rhombohedral Ge₂C₃ (R3m), ε_biax = -2% in the (0001) plane; rVV10; lattice constant a 2.865 Å; lattice constant c 47.54 Å; density 5.346 g/cm³; mean distance to the nearest neighbour 1.797 Å; shortest distance from Ge to its first shell of neighbours 1.861 Å; longest distance from Ge to its first shell of neighbours 2.551 Å
MnCoB (Pnma); GGA-PBEsol (remark: not the ground state); density 8.019 g/cm³; mean distance to the nearest neighbour 2.077 Å; lattice constant a 5.325 Å; lattice constant b 3.155 Å; lattice constant c 6.146 Å; mean distance from the B site to its 9 nearest neighbours 2.155 Å
rhombohedral InAlN₂ (R-3m); GGA-PBEsol; theoretical band gap 1.8 eV; vs experiment: Al0.5In0.5N (alloy, wurtzite, P63mc): optical gap = 2.56 eV (film, sputtered on sapphire, degenerate n-type 10^20-10^21 cm-3, Burstein-Moss shifted)
CaTiMoO6 (P312), -1% uniaxial strain along [0001]; PET-MAD-S 1.6 (machine-learned potential); volume 12 Å³/atom
GaS (P63mc), +2.25% shear strain between [1-100] and [11-20]; PBE+D3(BJ); hole mass (harmonic mean over directions) 0.404 m_e; energy relative to the unstrained cell 1.415 meV/atom; shear stress 0.940 GPa
tetragonal germania (I4₁/amd); GW (G₀W₀@PBE); theoretical smallest direct gap 4.571 eV; vs experiment: GeO2 (rutile, P42/mnm): band gap = 4.6 eV
monoclinic AuCr₂GaO₄ (C2/m), ε_biax = -1% in the (001) plane; GGA-PBEsol (remark: not the ground state); density of states within about 0.2 eV of the Fermi level 0.204 states/eV per atom; spin polarisation near the Fermi level 17.78 %; largest spin moment on one atom 2.265 μB; energy relative to the unstrained cell 2.040 meV/atom; mean in-plane stress, positive in tension -3.011 GPa
rammelsbergite (NiAs2) (Pnnm), +0.8% biaxial strain in the (001) plane; PET-MAD-S 1.6 (machine-learned potential); energy relative to the unstrained cell 1.297 meV/atom; mean in-plane stress, positive in tension 1.573 GPa